Compound & Space group & Theory & Result \\
\hline
Ni$_{3}$Sc$_{2}$Si$_{2}$ & Pbam & r2SCAN meta-GGA & avg. Bader vol. (Sc) 10.5 Å³; avg. Bader vol. (Ni) 15.6 Å³; avg. Bader vol. (Si) 14.9 Å³ \\
Cs$_{5}$P$_{2}$I & I4/mcm & r2SCAN+rVV10 & avg. Bader vol. (Cs) 40.9 Å³; avg. Bader vol. (P) 40.0 Å³; avg. Bader vol. (I) 56.2 Å³ \\
Zn$_{3}$Ni$_{4}$Mn & R-3m & r2SCAN meta-GGA & avg. Bader vol. (Mn) 10.7 Å³; avg. Bader vol. (Ni) 12.4 Å³; avg. Bader vol. (Zn) 11.3 Å³ \\
MoNiPt2 & Pmmm & r2SCAN meta-GGA & avg. Bader vol. (Mo) 12.5 Å³; avg. Bader vol. (Ni) 10.7 Å³; avg. Bader vol. (Pt) 16.6 Å³ \\
Cd$_{7}$Sc & Cmcm & r2SCAN meta-GGA & avg. Bader vol. (Sc) 13.4 Å³; avg. Bader vol. (Cd) 22.6 Å³ \\
CuNi$_{3}$La$_{2}$ & Fmmm & r2SCAN meta-GGA & avg. Bader vol. (La) 21.9 Å³; avg. Bader vol. (Ni) 18.3 Å³; avg. Bader vol. (Cu) 18.0 Å³ \\
NpSr$_{2}$Te$_{4}$ & Pbam & r2SCAN+rVV10 & avg. Bader vol. (Sr) 21.0 Å³; avg. Bader vol. (Np) 22.7 Å³; avg. Bader vol. (Te) 48.0 Å³ \\
Sn$_{2}$AuFr & Cmcm & r2SCAN meta-GGA & avg. Bader vol. (Fr) 43.1 Å³; avg. Bader vol. (Au) 28.9 Å³; avg. Bader vol. (Sn) 32.5 Å³ \\